DFT results

compound & space group & system & functional & remark & result \\
\hline
single adatom of H on a one-layer-thick MoSe$_2$ sheet & - & - & transition-state theory on HSE06//r2SCAN+rVV10 with r2SCAN+rVV10's prefactor & the same calculation in r2SCAN+rVV10 missed its lab check on barriers & single-path hopping rate in the most favourable direction at 25 °C 1.8e-05 s⁻¹; single-path hopping rate in the most favourable direction at 100 °C 0.075 s⁻¹; single-path hopping rate in the most favourable direction at 250 °C 1000 s⁻¹; single-path hopping rate in the most favourable direction at 400 °C 210000 s⁻¹ \\
5L WSe$_2$ with AbA-BcB-CaC-AbA-CaC stacking & - & atomic planes listed from the bottom, A/B/C for anions and a/b/c for cations & rev-vdW-DF2 & not checked against measurements; sensitive to the choice of valence shells & interlayer binding energy E$_b$ per interface 22.48 meV/Å² \\
MgZnO$_2$ (Pmc21) with 12.5% of the Zn sites occupied by Sb (2.6×10²¹ cm⁻³) & - & ordered alloy, periodic neutral dopants, undoped r2SCAN lattice, site symmetry m, no SOC & LAK on r2SCAN geometries & not checked against measurements; the host is distorted throughout the cell; another form is close in energy, and other methods may prefer it & shift of the valence band maximum on doping, referenced to the host atomic cores -0.111 eV; spectral weight P$_{Km}$(k) of the valence band edge state 84 %; Sb-projected weight of the valence-band edge 0.1 %; VBM exchange splitting ΔE$_{ex}$ (minority − majority) 0.022 eV \\
hydroxylated monoclinic ZrO2(001), with 7.5 bridging OH per nm², after replacing 3.7 OH per nm² by F & - & 1.07 nm² cell & r2SCAN+rVV10 & - & mean Bader charge before modification of surface Zr bonded to 1 F of the added atoms 2.66 e; mean Bader charge of surface Zr bonded to 1 added F, after modification 2.68 e; average initial length of the Zr–O back bonds left unbroken by the modification, for surface Zr atoms that bond to 1 added F 2.139 Å; d$_{bb}$(Zr–O), mean over intact back bonds, after modification, surface Zr bonded to 1 added F 2.137 Å \\
Si(100)-(2×1), with one F on each dimer atom & - & C atom (in C2H4; bonded to 2 H and C, and to Si of the surface; one of 2 alike) of reacted C2H4 (inserted into a surface Si-Si bond), coverage 0.85 per nm² & r2SCAN on r2SCAN+rVV10 geometries & other products may be lower & Bader charge on C in the ground state -0.72 e; QTAIM charge of C in the presence of the core hole, including the hole's charge -1.38 e; extra electrons in the adsorbate's Bader volumes with the core hole relative to the ground state (overestimate of charge transfer) 0.37 \\
vitreous SnO$_2$ & - & one Ar atom & transition-state theory on rev-vdW-DF2 on r2SCAN+rVV10 geometries & not checked against measurements; a learned potential made the glass; uncertain by an order of magnitude or more; a real film may be far more permeable; in some cells a lower path may be missing, or what the saddle joins is unconfirmed, or the top is approximate, as no saddle converged & common logarithm of the infinite-dilution permeability in mol m⁻¹ s⁻¹ Pa⁻¹ at T = 25 °C (median of 5 supercells) -94.1; common logarithm of the infinite-dilution permeability in mol m⁻¹ s⁻¹ Pa⁻¹ at T = 200 °C (median of 5 supercells) -64.6; common logarithm of the infinite-dilution permeability in mol m⁻¹ s⁻¹ Pa⁻¹ at T = 400 °C (median of 5 supercells) -49.6 \\
RhCl3* → RhCl2* + Cl* on Rh-precovered Al/Rh-terminated RhAl(110) (15.8 Rh/nm²) & - & in-plane cell area 1.01 nm² & harmonic transition-state theory on optB88-vdW//rev-vdW-DF2 & the same calculation in rev-vdW-DF2 missed its lab check on clean surfaces' barriers; the surface itself rearranges; it may split as it lands; may be too fast, as any rise to the separated fragments isn't counted & log10 of the forward rate coefficient in s⁻¹ at 200 °C 10.9; log10 of the forward rate coefficient in s⁻¹ at 300 °C 11.2; log10 of the forward rate coefficient in s⁻¹ at 400 °C 11.5 \\
Sn-O bond breaking by H$_3$PO$_4$(aq) in SnO modeled as a Sn(OH)-OSnOH cluster & - & plus 3 explicit H2O, etchant conc. 1 M, route beginning with attachment of the incoming group to the metal & r2SCAN-D4/SMD//B3LYP-D4 & this method missed its lab check; no saddle was found, so a constrained structure stands in for it; includes the metal's uptake of water; the metal may hold too few waters; forms with a further bridge, which can be much lower, were left out & G$_{rel}$(TS2) at 25 °C (Sn–O bond rupture, isolated reactants = 0) -106.1 kJ/mol \\
the gas-phase oxidative addition TaHCp2 + SiH4 → TaH2(SiH3)Cp2 & - & - & ωB97X-D3(BJ) & - & q$_{Hirshfeld}$(Ta) in the product 0.25 e \\
CoCp2 adsorbed on amorphous HfO2 with 6.7 F per nm² & - & coverage 0.84 × 10¹⁴ cm⁻², molecular state & r2SCAN+rVV10 & one small patch, and a learned potential made the glass; the surface is metastable, as it has a lower form & shortest C(adsorbate)-Hf(surface) bond length 2.76 Å; maximum adsorption-induced Co–C bond length change 0.110 Å; largest-magnitude change in C-C bond length on adsorption (signed) -0.039 Å \\
amorphous indium gallium oxide (In:Ga = 3:1 in atomic ratio) with interstitial oxygen & - & site hosting a peroxide anion at net defect charge 0, cation–O distances 2.07 Å (Ga), 2.25 and 2.61 Å (both In) for one atom, 2.05 and 2.19 Å (both In) for the other & HSE06 (relaxed in HSE06) & a learned potential made the glass; not checked against measurements, and a related check on crystals missed; the RPA puts such levels lower in energy; one site in one model; includes a lasting rearrangement of the glass & (0/-2) transition level below the conduction band 0.60 eV \\
amorphous In-Ga-Zn oxide (In:Ga:Zn = 4:1:1) & - & Zn atom (bonded to 4 O at 1.97 to 2.06 Å), defect-free, quenched sample 6 & LAK on r2SCAN geometries & such values missed their lab check; a learned potential made the glass & C_Q (e²qQ/h) of ⁶⁷Zn 16.9 MHz \\
a-Al$_2$O$_3$ between two TaN(001) contacts (4.8 extra O/nm²) & - & Al atom (bonded to 4 O at 1.74 to 1.84 Å; 2.0 Å from the defect's centre; 4.0 Å into the amorphous Al2O3 from the electrode's outer plane) at an O vacancy (2.0 Å into the amorphous Al2O3 from the electrode's outer plane) in a stack & PBEsol ΔSCF on r2SCAN geometries & atoms' shifts narrowly missed their lab check; one small model of the interface; the stack has a lower, rebuilt form; includes a wider rearrangement of the stack; the shift's zero is unsure by a few tenths of an eV; the frozen core made Al's shifts 12% off in test molecules & Al 2p BE shift (reference: mean peak position in defect-free amorphous Al$_2$O$_3$, 3–5.5 Å from the metal) 0.01 eV; Al 2p binding-energy shift excluding final-state screening, referenced to the average 3 to 5.5 Å from the metal in amorphous Al$_2$O$_3$ without the defect 0.00 eV; Al 2p ΔBE, final-state part (ref. mean line 3–5.5 Å from the metal in defect-free a-Al$_2$O$_3$) 0.01 eV \\
a 2-atom Pd cluster on Ti(0001) & - & lowest form found, unreacted with the surface & RPBE & the same calculation in r2SCAN+rVV10 missed its lab check; the slab's magnetism may be an artefact; this method wrongly makes the bulk metal magnetic & formation energy per atom with respect to bulk metal -1.17 eV \\
polar orthorhombic (Pca21) HfO2 with Sr on 3.12% of the cation sites, compensating vacancies on 1.56% of the O sites and uncompensated vacancies on 3.12% of the O sites & - & stress-free, one quasi-random Hf31SrO61 cell, uniform polarization reversal with the polar and spacer layers swapping roles & DFT-LDA & the same calculation in r2SCAN+rVV10 missed its lab check; real films switch at far lower fields & E$_c$ (intrinsic, max. path slope, forward) 14.7 MV/cm; backward-switching intrinsic E$_c$, from the steepest gradient of the energy–polarization path 10.1 MV/cm \\
Ta2AlC & P63/mmc & N trapped at a vacancy of C, N next to 6 Ta, including the vacancy's formation, N taken from NH3 with release of H2, removed C referred to the pure element & r2SCAN+rVV10 on rescaled r2SCAN geometries & not checked against measurements & heat of solution without zero-point correction 0.46 eV; solution energy including r2SCAN zero-point energy 0.04 eV \\